DFT results

Within the static χ⁽²⁾, static, by perturbation theory, MoSr3O6 (R-3) is found to have a static d for like polarisations in the best direction of 0.00 pm/V and a powder's static d of 0.00 pm/V. Within r2SCAN, static, by perturbation theory, NaZnO3H3 (P42bc) is found to have a static d for like polarisations in the best direction of 2.38 pm/V and a powder's static d of 0.98 pm/V.